Q: What does r2SCAN meta-GGA give for an O vacancy decorated with 2 F atoms in the interfacial region of SiO2 on the polar faces of GaN (depth 1.4 Å in a-SiO2 from interface 2 with the N face (000-1) of GaN) (remark: one site in one model; not checked against measurements)?
A: The binding energy (positive if bound) relative to 2 separate atoms of interstitial F 4.2 Å into the amorphous SiO2 (Fermi level at the CBM of GaN) is 1.79 eV.